Calculated properties

Formula, Symmetry, Case, Method, Remark, Result
Cd2OTe, No. 122, at 300 K, r²SCAN, -, lattice thermal conductivity (κ_l) along [100] 2.4 W/(m K); phonon thermal conductivity along b 2.4 W/(m K); lattice thermal conductivity along the c axis 2.3 W/(m K)
Sr4NiO6, R-3c, at 600 K, r2SCAN+U, -, lattice thermal conductivity (κ_l) along [100] 2.2 W/(m K); phonon thermal conductivity along b 2.2 W/(m K); lattice thermal conductivity along the c axis 2.6 W/(m K)
AgCuAl2S4, No. 121, at 600 K, r²SCAN, -, lattice thermal conductivity (κ_l) along [100] 2.0 W/(m K); phonon thermal conductivity along b 2.0 W/(m K); lattice thermal conductivity along the c axis 0.90 W/(m K)
Ba2TeF2, No. 139, at 600 K, r2SCAN+rVV10, -, phononic part of the thermal conductivity 1.9 W/(m K); lattice thermal conductivity without isotope scattering 1.9 W/(m K); lattice thermal conductivity κ_L for 100 nm grains 1.5 W/(m K); lattice thermal diffusivity (D_lat) 1.2 mm²/s; C_V per unit volume 1.55 MJ/(m³ K); heat-capacity-weighted anharmonic phonon linewidth as a percentage of frequency 4.1
NaGaGe2O6 clinopyroxene, -, at 600 K, r²SCAN, -, phononic part of the thermal conductivity 2.1 W/(m K); lattice thermal conductivity without isotope scattering 2.1 W/(m K); lattice thermal conductivity κ_L for 100 nm grains 1.9 W/(m K); lattice thermal diffusivity (D_lat) 0.64 mm²/s; C_V per unit volume 3.31 MJ/(m³ K); heat-capacity-weighted anharmonic phonon linewidth as a percentage of frequency 6.6
A15 V3Co, -, at 600 K, r²SCAN, "metallic, and in good metals electrons carry most of the heat; by r2SCAN, their part is 31 W/(m K) at 300 K; the lattice part leaves out scattering by electrons, so may be too high", phononic part of the thermal conductivity 39 W/(m K); lattice thermal conductivity without isotope scattering 39 W/(m K); lattice thermal conductivity κ_L for 100 nm grains 27 W/(m K); lattice thermal diffusivity (D_lat) 12 mm²/s; C_V per unit volume 3.28 MJ/(m³ K); heat-capacity-weighted anharmonic phonon linewidth as a percentage of frequency 0.25
orthorhombic inverse perovskite Ca3SiO, No. 62, at 600 K, r²SCAN, -, phononic part of the thermal conductivity 1.8 W/(m K); lattice thermal conductivity without isotope scattering 1.9 W/(m K); lattice thermal conductivity κ_L for 100 nm grains 1.8 W/(m K); lattice thermal diffusivity (D_lat) 0.95 mm²/s; C_V per unit volume 1.94 MJ/(m³ K); heat-capacity-weighted anharmonic phonon linewidth as a percentage of frequency 5.9
Sr2CdZnO2S2, P3m1, at 300 K, r²SCAN, -, phononic part of the thermal conductivity 4.2 W/(m K); lattice thermal conductivity without isotope scattering 4.2 W/(m K); lattice thermal conductivity κ_L for 100 nm grains 2.8 W/(m K); lattice thermal diffusivity (D_lat) 2.3 mm²/s; C_V per unit volume 1.82 MJ/(m³ K); heat-capacity-weighted anharmonic phonon linewidth as a percentage of frequency 2.4
Cu3VTe2Se2, No. 35, at 300 K, r²SCAN, -, lattice thermal conductivity (κ_l) along [100] 6.4 W/(m K); phonon thermal conductivity along b 6.1 W/(m K); lattice thermal conductivity along the c axis 5.8 W/(m K)
D019 WCo3, No. 194, at 300 K, r²SCAN, "metallic, and in good metals electrons carry most of the heat; the lattice part leaves out scattering by electrons, so may be too high", lattice thermal conductivity (κ_l) along [100] 17 W/(m K); phonon thermal conductivity along b 17 W/(m K); lattice thermal conductivity along the c axis 22 W/(m K)
InGa2As3, No. 9, at 600 K, r2SCAN+rVV10, -, phononic part of the thermal conductivity 7.6 W/(m K); lattice thermal conductivity without isotope scattering 7.6 W/(m K); lattice thermal conductivity κ_L for 100 nm grains 3.9 W/(m K); lattice thermal diffusivity (D_lat) 4.5 mm²/s; C_V per unit volume 1.68 MJ/(m³ K); heat-capacity-weighted anharmonic phonon linewidth as a percentage of frequency 1.7
Sn3IrS8, No. 12, at 300 K, r2SCAN+rVV10, "metallic, and in good metals electrons carry most of the heat; the lattice part leaves out scattering by electrons, so may be too high", phononic part of the thermal conductivity 9.1 W/(m K); lattice thermal conductivity without isotope scattering 9.3 W/(m K); lattice thermal conductivity κ_L for 100 nm grains 5.0 W/(m K); lattice thermal diffusivity (D_lat) 5.1 mm²/s; C_V per unit volume 1.77 MJ/(m³ K); heat-capacity-weighted anharmonic phonon linewidth as a percentage of frequency 1.4
Mn4RhS8, No. 12, at 300 K, r²SCAN, -, phononic part of the thermal conductivity 5.4 W/(m K); lattice thermal conductivity without isotope scattering 5.4 W/(m K); lattice thermal conductivity κ_L for 100 nm grains 3.6 W/(m K); lattice thermal diffusivity (D_lat) 2.6 mm²/s; C_V per unit volume 2.12 MJ/(m³ K); heat-capacity-weighted anharmonic phonon linewidth as a percentage of frequency 1.2
SiS2, No. 14, at 600 K, r2SCAN+rVV10, -, lattice thermal conductivity (κ_l) along [100] 0.77 W/(m K); phonon thermal conductivity along b 2.3 W/(m K); lattice thermal conductivity along the c axis 3.8 W/(m K)
ordered ZnSnSb0.5P1.5, No. 5, at 600 K, r2SCAN+rVV10, -, phononic part of the thermal conductivity 8.0 W/(m K); lattice thermal conductivity without isotope scattering 8.2 W/(m K); lattice thermal conductivity κ_L for 100 nm grains 3.9 W/(m K); lattice thermal diffusivity (D_lat) 4.8 mm²/s; C_V per unit volume 1.67 MJ/(m³ K); heat-capacity-weighted anharmonic phonon linewidth as a percentage of frequency 1.4
Er2Cu(SO4)2(TeO3)2, No. 2, at 600 K, r²SCAN, -, phononic part of the thermal conductivity 1.3 W/(m K); lattice thermal conductivity without isotope scattering 1.3 W/(m K); lattice thermal conductivity κ_L for 100 nm grains 1.2 W/(m K); lattice thermal diffusivity (D_lat) 0.46 mm²/s; C_V per unit volume 2.81 MJ/(m³ K); heat-capacity-weighted anharmonic phonon linewidth as a percentage of frequency 5.9